RPBE predicts that the Σ3 (22-1)/(001)[1-10] asymmetric tilt grain boundary in fcc Cu (pulled along its normal at 0 K with the lateral lattice held, 42-site bicrystal 2.5 Å across at its narrowest with boundaries 13 Å apart, 450 eV cutoff, strain counted from the clean bicrystal's length, tension positive) has a normal stress at 18% strain of 16.0 GPa.